DFT results

r²SCAN+rVV10 run on AgCoCrF7 (Cc) finished: volume = 12.1 Å3/atom
r2SCAN run on Os3Sb2As4 (P21) finished: volume = 18.6 Å3/atom
r2SCAN run on orthorhombic Ba2OSe (No. 59) finished: volume = 29.7 Å3/atom
PBE run on trigonal MgZrBr3Cl3 (No. 162) finished: volume = 31.7 Å3/atom
r²SCAN+rVV10 run on Cs3MnS4 (P-6) finished: volume = 34.6 Å3/atom
r²SCANh run on LaBi2O4Cl (P4/mmm) finished: volume = 17.8 Å3/atom
r2SCAN run on trigonal Ba6Pt11Si3 (No. 156), spin-restricted finished: volume = 23.0 Å3/atom
r²SCAN+rVV10 run on cubic Nd2N3 (No. 220) finished: volume = 14.0 Å3/atom